{"formula": "Sr₂Fe₂OSe₂F₂", "sg": "I4/mmm", "case": "interstitial Cl atom (Clᵢ)", "xc": "r2SCAN", "remark": "with one F atom pushed out of its site", "relaxation volume of one Cl interstitial [Å^3]": 33.4}
{"formula": "BaLa₈CoSi₆O₂₆", "sg": "P3", "case": "interstitial Cl atom (Clᵢ)", "xc": "r2SCAN+U", "relaxation volume of one Cl interstitial [Å^3]": 16.0, "net cell magnetic moment change ΔM for one added Cl atom [μB]": -1}
{"formula": "Zr₆O₂N", "sg": "Pnnm", "case": "interstitial Cl atom (Clᵢ)", "xc": "r2SCAN", "remark": "with one O atom pushed out of its site", "relaxation volume of one Cl interstitial [Å^3]": 19.3}
{"formula": "orthorhombic Co₂Si", "case": "interstitial Cl atom (Clᵢ)", "xc": "r2SCAN", "relaxation volume of one Cl interstitial [Å^3]": 24.5, "net cell magnetic moment change ΔM for one added Cl atom [μB]": 2.2}
{"formula": "Ti4C3N", "sg": "Pm-3m", "case": "interstitial Cl", "xc": "r2SCAN", "remark": "with one C atom pushed out of its site", "relaxation volume of one Cl interstitial [Å^3]": 20.3}
{"formula": "CoAl₃", "sg": "C2/m", "case": "interstitial Cl atom (Clᵢ)", "xc": "r2SCAN", "relaxation volume of one Cl interstitial [Å^3]": 9.7, "net cell magnetic moment change ΔM for one added Cl atom [μB]": 0.00}
{"formula": "GaSi₃C₃N", "sg": "Pm", "case": "interstitial Cl atom (Clᵢ)", "xc": "r2SCAN", "relaxation volume of one Cl interstitial [Å^3]": 19.9, "net cell magnetic moment change ΔM for one added Cl atom [μB]": 0.00}
{"formula": "Y₄CoGa₁₂", "sg": "Im3̄m", "case": "interstitial Cl atom (Clᵢ)", "xc": "r2SCAN", "relaxation volume of one Cl interstitial [Å^3]": 31.7, "net cell magnetic moment change ΔM for one added Cl atom [μB]": 0.00}
{"formula": "hexagonal Pd₂Ge", "sg": "P6̄2m", "case": "interstitial Cl atom (Clᵢ)", "xc": "r2SCAN", "relaxation volume of one Cl interstitial [Å^3]": 28.1, "net cell magnetic moment change ΔM for one added Cl atom [μB]": 0.00}
{"formula": "MnCuAs", "sg": "Pnma", "case": "interstitial Cl atom (Clᵢ)", "xc": "r2SCAN", "relaxation volume of one Cl interstitial [Å^3]": 42.7, "net cell magnetic moment change ΔM for one added Cl atom [μB]": 0.17}
{"formula": "Hf₂CN", "sg": "R3̄m", "case": "interstitial Cl atom (Clᵢ)", "xc": "r2SCAN", "remark": "with one N atom pushed out of its site", "relaxation volume of one Cl interstitial [Å^3]": 22.3}
{"formula": "CoNi7Si8", "sg": "P-1", "case": "interstitial Cl", "xc": "r2SCAN", "relaxation volume of one Cl interstitial [Å^3]": 25.1, "net cell magnetic moment change ΔM for one added Cl atom [μB]": 0.00}
{"formula": "NbV₂C₂", "sg": "R3̄m", "case": "interstitial Cl atom (Clᵢ)", "xc": "r2SCAN", "remark": "with one C atom pushed out of its site", "relaxation volume of one Cl interstitial [Å^3]": 13.6}
{"formula": "Zr₅N₆", "sg": "C2/m", "case": "interstitial Cl atom (Clᵢ)", "xc": "r2SCAN", "relaxation volume of one Cl interstitial [Å^3]": 16.7, "net cell magnetic moment change ΔM for one added Cl atom [μB]": 0.00}
{"formula": "SnGe₇", "sg": "P4̄3m", "case": "interstitial Cl atom (Clᵢ)", "xc": "r2SCAN", "relaxation volume of one Cl interstitial [Å^3]": 33.4, "net cell magnetic moment change ΔM for one added Cl atom [μB]": 0.00}